formula & space group & method & average first-shell bond length around the Ni site [Å] \\
\hline
Ni$_2$Ag$_3$Cu$_2$ & C2/m, no. 12 & PBEsol & 2.398 \\
Ni$_6$InSn$_2$ & C2/m, no. 12 & PBEsol & 2.641 \\
Ni$_2$AgS$_4$ & P2/m, no. 10 & r²SCAN & 2.259 \\
Ag$_5$Ni$_3$ & P2/m, no. 10 & r²SCAN & 2.660 \\
Ni$_3$CuAl$_4$ & P2/m, no. 10 & r²SCAN & 2.596 \\